{"compound": "rhombohedral CdSiSeTe2", "space_group": "R3m, #160", "method": "LDA", "lowest optical phonon at the zone centre (negative if imaginary) [cm⁻¹]": 46.43}
{"compound": "hexagonal BN", "space_group": "P-6m2, #187", "method": "r2SCAN+rVV10", "lowest optical phonon at the zone centre (negative if imaginary) [cm⁻¹]": 54.99}
{"compound": "tetragonal Sr2SnRuO6", "space_group": "I4/m, #87", "method": "SevenNet-l3i5 (machine-learned potential)", "lowest optical phonon at the zone centre (negative if imaginary) [cm⁻¹]": -75.70}
{"compound": "gamma-InSe", "space_group": "R3m", "method": "PBE+D3(BJ)", "lowest optical phonon at the zone centre (negative if imaginary) [cm⁻¹]": 39.30}
{"compound": "trigonal LiNiO6Br", "space_group": "P312, #149", "system": "lattice parameters set to LiNiO6I values", "method": "PBE", "lowest optical phonon at the zone centre (negative if imaginary) [cm⁻¹]": 75.33}
{"compound": "trigonal MgZn5Se3Te3", "space_group": "P3m1, #156", "method": "PET-OMAD-S+D3(BJ) (machine-learned potential)", "lowest optical phonon at the zone centre (negative if imaginary) [cm⁻¹]": 10.77}
{"compound": "WTiN", "space_group": "Pmn21", "method": "PET-OMat-S (machine-learned potential)", "lowest optical phonon at the zone centre (negative if imaginary) [cm⁻¹]": 122.5}
{"compound": "hexagonal PdGe", "space_group": "P63mc, #186", "system": "lattice parameters set to PbGe values", "method": "MACE-MPA-0 (machine-learned potential)", "lowest optical phonon at the zone centre (negative if imaginary) [cm⁻¹]": 12.36}
{"compound": "rutile SnO2", "space_group": "P42/mnm", "system": "-1% biaxial strain in the (001) plane", "method": "rigid-ion Morse (force field)", "lowest optical phonon at the zone centre (negative if imaginary) [cm⁻¹]": 161.0}
{"compound": "tetragonal Be2RuPt", "space_group": "P4/mmm, #123", "system": "+3.6% shear, axes [100] and [001]", "method": "PBEsol", "lowest optical phonon at the zone centre (negative if imaginary) [cm⁻¹]": 115.6}
{"compound": "ZnCdGaAl3O8", "space_group": "R3m", "method": "MACE-MPA-0 (machine-learned potential)", "lowest optical phonon at the zone centre (negative if imaginary) [cm⁻¹]": 145.3}
{"compound": "Sb2Te3", "space_group": "R-3m", "method": "CHGNet 0.3.0+D3(BJ) (machine-learned potential)", "lowest optical phonon at the zone centre (negative if imaginary) [cm⁻¹]": 14.52}